Computed values

With r2SCAN meta-GGA, we obtain for Pd6AuBi2 [C2/m] a Pd 4d partial density of states at the Fermi level per eV per Pd atom of 0.29, an Au 5d partial density of states at the Fermi level per eV per Au atom of 0.084, a Bi 6s partial density of states at the Fermi level per eV per Bi atom of 0.062 and a Bi 6p partial density of states at the Fermi level per eV per Bi atom of 0.38.
Calculations on Zr3Be2B4 [C2/m] with r2SCAN meta-GGA yield a Zr 4d partial density of states at the Fermi level per eV per Zr atom of 0.56 and a B 2p partial density of states at the Fermi level per eV per B atom of 0.11.
With r2SCAN+rVV10, we obtain for Ba2SnTeSe5 [Cmc2_1] a Ba 5d partial density of states at the Fermi level per eV per Ba atom of 0.029, a Sn 5s partial density of states at the Fermi level per eV per Sn atom of 0.13, a Sn 5p partial density of states at the Fermi level per eV per Sn atom of 0.12, a Te 5s partial density of states at the Fermi level per eV per Te atom of 0.008, a Te 5p partial density of states at the Fermi level per eV per Te atom of 0.24 and a Se 4p partial density of states at the Fermi level per eV per Se atom of 0.090.
With r2SCAN meta-GGA, we obtain for Sc3MnC3 [Cmcm] a Sc 3d partial density of states at the Fermi level per eV per Sc atom of 0.64, a Mn 3d partial density of states at the Fermi level per eV per Mn atom of 1.12 and a C 2p partial density of states at the Fermi level per eV per C atom of 0.22.
With r2SCAN+rVV10, we obtain for Tl2PuGeTe4 [P2/m] a Te 5s partial density of states at the Fermi level per eV per Te atom of 0.001 and a Te 5p partial density of states at the Fermi level per eV per Te atom of 0.076.
Calculations on V10Ge3Si3 [Fmm2] with r2SCAN meta-GGA yield a V 3d partial density of states at the Fermi level per eV per V atom of 0.56, a Ge 4s partial density of states at the Fermi level per eV per Ge atom of 0.006, a Ge 4p partial density of states at the Fermi level per eV per Ge atom of 0.047 and a Si 3p partial density of states at the Fermi level per eV per Si atom of 0.049.
Calculations on CaYCu [I4mm] with r2SCAN meta-GGA yield a Ca 3d partial density of states at the Fermi level per eV per Ca atom of 0.55, an Y 4d partial density of states at the Fermi level per eV per Y atom of 0.98 and a Cu 3d partial density of states at the Fermi level per eV per Cu atom of 0.091.
With r2SCAN meta-GGA, we obtain for CaMg4Rh2 [P4_2/mnm] a Ca 3d partial density of states at the Fermi level per eV per Ca atom of 0.22 and a Rh 4d partial density of states at the Fermi level per eV per Rh atom of 0.32.
Calculations on TiNb2V [P4/mmm] with r2SCAN meta-GGA yield a Ti 3d partial density of states at the Fermi level per eV per Ti atom of 1.02, a Nb 4d partial density of states at the Fermi level per eV per Nb atom of 1.04 and a V 3d partial density of states at the Fermi level per eV per V atom of 1.04.
With r2SCAN meta-GGA, we obtain for Nb3Mo3B4 [Amm2] a Nb 4d partial density of states at the Fermi level per eV per Nb atom of 0.45, a Mo 4d partial density of states at the Fermi level per eV per Mo atom of 0.55 and a B 2p partial density of states at the Fermi level per eV per B atom of 0.094.
With r2SCAN meta-GGA, we obtain for Ba2Ag3P4 [Ibam] a Ba 5d partial density of states at the Fermi level per eV per Ba atom of 0.11, an Ag 4d partial density of states at the Fermi level per eV per Ag atom of 0.083 and a P 3p partial density of states at the Fermi level per eV per P atom of 0.39.
Calculations on Ti8Nb [I4/mmm] with r2SCAN meta-GGA yield a Ti 3d partial density of states at the Fermi level per eV per Ti atom of 1.33 and a Nb 4d partial density of states at the Fermi level per eV per Nb atom of 1.03.
With r2SCAN meta-GGA, we obtain for CaY2In3 [P4/mmm] a Ca 3d partial density of states at the Fermi level per eV per Ca atom of 0.33, an Y 4d partial density of states at the Fermi level per eV per Y atom of 1.03, an In 5s partial density of states at the Fermi level per eV per In atom of 0.038 and an In 5p partial density of states at the Fermi level per eV per In atom of 0.27.
With r2SCAN meta-GGA, we obtain for Ba3Mg4In4 [Immm] a Ba 5d partial density of states at the Fermi level per eV per Ba atom of 0.53, an In 5s partial density of states at the Fermi level per eV per In atom of 0.018 and an In 5p partial density of states at the Fermi level per eV per In atom of 0.85.
With r2SCAN meta-GGA, we obtain for BaAu10Sn [Pmmm] a Ba 5d partial density of states at the Fermi level per eV per Ba atom of 0.38, an Au 5d partial density of states at the Fermi level per eV per Au atom of 0.095, a Sn 5s partial density of states at the Fermi level per eV per Sn atom of 0.068 and a Sn 5p partial density of states at the Fermi level per eV per Sn atom of 1.14.
Calculations on Zr6IrPd5 [Immm] with r2SCAN meta-GGA yield a Zr 4d partial density of states at the Fermi level per eV per Zr atom of 1.27, an Ir 5d partial density of states at the Fermi level per eV per Ir atom of 0.32 and a Pd 4d partial density of states at the Fermi level per eV per Pd atom of 0.30.
Calculations on GdCu2Ge2 [I4/mmm] with r2SCAN meta-GGA yield a Gd 5d partial density of states at the Fermi level per eV per Gd atom of 0.36, a Gd 4f partial density of states at the Fermi level per eV per Gd atom of 0.044, a Cu 3d partial density of states at the Fermi level per eV per Cu atom of 0.084, a Ge 4s partial density of states at the Fermi level per eV per Ge atom of 0.018 and a Ge 4p partial density of states at the Fermi level per eV per Ge atom of 0.23.
With r2SCAN meta-GGA, we obtain for Zr3MoMn8 [P1] a Zr 4d partial density of states at the Fermi level per eV per Zr atom of 0.89, a Mo 4d partial density of states at the Fermi level per eV per Mo atom of 1.31 and a Mn 3d partial density of states at the Fermi level per eV per Mn atom of 0.59.
With r2SCAN meta-GGA, we obtain for Cr6FeRh5 [Immm] a Cr 3d partial density of states at the Fermi level per eV per Cr atom of 0.83, a Fe 3d partial density of states at the Fermi level per eV per Fe atom of 0.59 and a Rh 4d partial density of states at the Fermi level per eV per Rh atom of 0.67.
Calculations on CaAg2Si2 [P4/nmm] with r2SCAN meta-GGA yield a Ca 3d partial density of states at the Fermi level per eV per Ca atom of 0.26, an Ag 4d partial density of states at the Fermi level per eV per Ag atom of 0.097 and a Si 3p partial density of states at the Fermi level per eV per Si atom of 0.53.
With r2SCAN meta-GGA, we obtain for V5Mo3 [P4/mmm] a V 3d partial density of states at the Fermi level per eV per V atom of 1.04 and a Mo 4d partial density of states at the Fermi level per eV per Mo atom of 0.66.
With r2SCAN meta-GGA, we obtain for Ho2Ni2Al [Immm] a Ho 5d partial density of states at the Fermi level per eV per Ho atom of 0.50, a Ni 3d partial density of states at the Fermi level per eV per Ni atom of 0.44 and an Al 3p partial density of states at the Fermi level per eV per Al atom of 0.60.
With r2SCAN meta-GGA, we obtain for Mg4Pd3Sn8 [P-4m2] a Pd 4d partial density of states at the Fermi level per eV per Pd atom of 0.22, a Sn 5s partial density of states at the Fermi level per eV per Sn atom of 0.074 and a Sn 5p partial density of states at the Fermi level per eV per Sn atom of 0.53.
With r2SCAN+rVV10, we obtain for CaInSnBi [Pmmm] a Bi 6p partial density of states at the Fermi level per eV per Bi atom of 0.36.